First-principles data

MgGeP (P$\bar{3}$m1, #164) / DFT (r2SCAN) / average Bader volume of Mg 6.6 Å^3 / average Bader volume of Ge 23.2 Å^3 / average Bader volume of P 37.8 Å^3
In$_6$SnBi$_4$ (P$\bar{6}$m2, #187) / r2SCAN+rVV10 / interband part of Im ε(ω) at a photon energy of 0.5 eV 244 / interband part of Im ε(ω) at a photon energy of 0.75 eV 137 / interband part of Im ε(ω) at a photon energy of 1 eV 95 / interband part of Im ε(ω) at a photon energy of 1.25 eV 61 / interband part of Im ε(ω) at a photon energy of 1.5 eV 41 / interband part of Im ε(ω) at a photon energy of 2 eV 26
Tm$_6$CoBi$_2$ (P$\bar{6}$2m, #189) / r2SCAN+rVV10 / heat of formation -0.56 eV per atom
TiCu$_2$Au$_2$ (C2/m, #12) / DFT (r2SCAN) / unscreened intraband plasma energy 3.28 eV / smallest eigenvalue of the unscreened plasma frequency tensor 2.74 eV / lowest-energy plasmon 11.22 eV / opaque-surface solar absorptance α$_{sol}$ 44 % / luminous transmittance of a 10 nm thick film 21 % / energy width ΔE of the hyperbolic window 0.00 eV